Calculations on orthorhombic NaLiGeSe3 [Cmcm, #63] with r2SCAN+rVV10 yield an absolute value of the nuclear quadrupole coupling constant of lithium of 0.111 MHz, a highest ν_NQR(Li) of 0.057 MHz, an electric field gradient (EFG) Vzz at germanium nuclei of -10.6 ×10²¹ V/m², a ηQ(Ge) of 0.53, an absolute value of the nuclear quadrupole coupling constant of germanium of 50.3 MHz and a highest ν_NQR(Ge) of 8.19 MHz.